Computed values

A slab model of the (0001) surface of Li (lithium) (about 10 Å thick) was studied in PBE, where its density of states within about 0.2 eV of the Fermi level equals 0.496 states/eV per atom.

HfTe2 (space group P-3m1) was studied in vdW-DF-cx, where its density of states within about 0.2 eV of the Fermi level equals 0.301 states/eV per atom and its mean Fermi velocity equals 5.190 10⁵ m/s.